Calculated properties

crystal, symmetry, system, functional, remark, electron affinity χ [eV], lab value
Mg3CdTe4, P-4m2, "(100) surface, ending in Mg2Te2 over MgCdTe2, from the bulk band edges", r²SCAN+rVV10, -, 3.5, -
spinel MgGa2O4(100), Fd-3m, "half a plane of Mg termination above 2 O, from the bulk band edges", hybrid DFT (HSE06), -, 2.5, -
CoSn2O5, Cmcm, "(100) surface, ending in CoSn2O5 over CoSn2O5, from the bulk band edges", r²SCAN+U, -, 4.3, -
Li6Nb2O7, P-1, "(001) surface, ending in Li over O, from the bulk band edges", DFT (r2SCAN), "The ionisation energy lies outside the usual range, so it may be wrong", 1.3, -
MgZnTeSe(10-14), R3m, "Mg termination above TeSe, from the bulk band edges", r²SCAN+rVV10, -, 3.3, -
KAuS5, Ibam, "(010) surface, ending in half a plane of K over AuS2, from the bulk band edges", hybrid DFT (HSE06), -, 2.2, -
beta-ReCl4(010), P2/c, "Cl termination above Cl, from the bulk band edges", r²SCAN+rVV10, -, 5.3, -
AgNbO(SeO3)2(310), Cmcm, "OSe (out of O2Se) termination above 2 O, half a plane of Ag, Se, 2 O, O (out of O2Se) and Nb2O2, from the bulk band edges", hybrid DFT (HSE06), -, 3.4, -
YCuHfS4(001), Imma, "Hf2S4 termination above Cu, from the bulk band edges", hybrid DFT (HSE06), -, 4.9, -
Ca3Si2P4(100), P21/c, "Ca (out of CaSi) termination above half a plane of P, Si, 2 Ca, Si (out of CaSi) and P, from the bulk band edges", hybrid DFT (HSE06), -, 0.5, -
Li3Ba2NbN4(001), C2/c, "Li termination above BaN, from the bulk band edges", hybrid DFT (HSE06), -, 0.0, -
BaGe2P2(101), P42mc, "Ba2Ge termination above BaP4, from the bulk band edges", DFT (r2SCAN), -, 2.7, -
rhombohedral Ba2BiSbO6(10-11), -, "half a plane of Bi termination above O, from the bulk band edges", DFT (r2SCAN), -, 1.1, -
SrGa2(P2O7)2, P-1, "(001) surface, ending in half a plane of Ga over O, from the bulk band edges", hybrid DFT (HSE06), -, 2.3, -
Ca4P2O, I4/mmm, "(101) surface, ending in half a plane of CaO over Ca, from the bulk band edges", DFT (r2SCAN), -, 1.2, -
BaMg2F6(100), P4/mmm, "BaF2 termination above Mg2F4, from the bulk band edges", hybrid DFT (HSE06), -, -1.0, -
y-Y2Si2O7(001), -, "half a plane of Y termination above O and 2 O, from the bulk band edges", DFT (r2SCAN), -, 0.0, -
CaSn2O4(001), Imma, "Sn2O4 termination above Sn, from the bulk band edges", DFT (r2SCAN), -, 3.3, -
CdSnP2 chalcopyrite(101), -, "half a plane of P termination above Cd, P and Sn, from the bulk band edges", r²SCAN+rVV10, -, 4.1, "CdSnP2 (chalcopyrite, I-42d): electron affinity = 4.41 eV"
Mg2(BO3)F(111), Pnma, "half a plane of Mg2B2O6 termination above F, from the bulk band edges", hybrid DFT (HSE06), -, 1.2, -
HfV2O7(100), Pa-3, "O termination above V, from the bulk band edges", hybrid DFT (HSE06), -, 5.9, -
half-Heusler TaRuSb(110), -, "TaRuSb termination above TaRuSb, from the bulk band edges", DFT (r2SCAN), -, 3.6, -
Gd2Mo4O15(1-10), P-1, "O termination above Gd and O, from the bulk band edges", DFT (r2SCAN), -, 4.2, -
BaSn2O3(010), C2/c, "2 Sn termination above 2 O, from the bulk band edges", hybrid DFT (HSE06), -, 2.2, -
VSbO4, I41md, "(110) surface, ending in 2 O over VSb, from the bulk band edges", DFT (r2SCAN), -, 5.8, -
Zn2InPN4(010), Pmn21, "Zn2N2 termination above N, from the bulk band edges", hybrid DFT (HSE06), -, 3.2, -
B6As(01-12), R-3m, "3 B termination above As, from the bulk band edges", DFT (r2SCAN), -, 3.4, -
CaCoTe2O8(111), Cmmm, "half a plane of CoO2 termination above O, from the bulk band edges", r²SCAN+U, -, 5.2, -
GdMoO4(101), I41/amd, "Gd termination above 2 O, from the bulk band edges", r²SCAN+U, -, 2.2, -
Ba3B6O11F2, P21, "(10-1) surface, ending in 3 O over O, from the bulk band edges", hybrid DFT (HSE06), -, 0.5, -
AgInTeS(110), I212121, "Te termination above AgIn, from the bulk band edges", hybrid DFT (HSE06), -, 4.7, -
Sr2Ni(SeO3)3(010), P-1, "O termination above SrSe, from the bulk band edges", r²SCAN+U, -, 1.8, -